First-principles data

Calculations on an O atom (bonded to 4 In; 2.98 Å from the defect) at interstitial H (charge -1; as a hydroxyl; nearest metals In at 2.6 Å, In at 2.6 Å, In at 2.7 Å, Zn at 2.9 Å and In at 2.9 Å) in a-InZnO (In:Zn = 5:1) with DFT-r2SCAN (remark: such values missed their lab check; a learned potential made the glass; it may ionize in a larger cell; metals trap two of the electrons, and in HSE06 such forms are almost never as stable as charge +1; includes a lasting rearrangement of the glass) yield an oxygen-17 quadrupolar coupling C_Q of -1.88 MHz and an EFG asymmetry parameter η of 0.77.